According to HSE06 on r2SCAN geometries, an O atom (bonded to 1 In and 2 Ga at 1.83 to 2.22 Å) in amorphous InGaZnO4 with a low mass density of 5.53 g cm⁻³ (defect-free, melt-quenched sample 4) (remark: such values missed their lab check; a learned potential made the glass) has an oxygen-17 quadrupolar coupling C_Q of 5.74 MHz.